DFT results

When a (101̄0)-oriented surface of CsKNaP (P3̄m1) (4.5 Å slab) is calculated with PBEsol, the surface energy γ is 0.23 J/m2.
When a (0 1 0)-oriented surface of Ta₃Pd (Cmmm) (11.0 Å slab) is calculated with PBEsol, the surface energy γ is 2.55 J/m2.
We ran HSE06 on a (1 1 0)-oriented surface of Ta₄NbW₅ (P4/mmm) (9.1 Å slab) (remark: doubtful: it includes the strain energy of another functional's geometry) and found that its surface energy γ is 3.15 J/m2.
When a (1 1 0)-oriented surface of Hf₅Ru₄In (P4/mmm) (6.7 Å slab) is calculated with PET-OMat-S (machine-learned potential), the surface energy γ is 1.83 J/m2.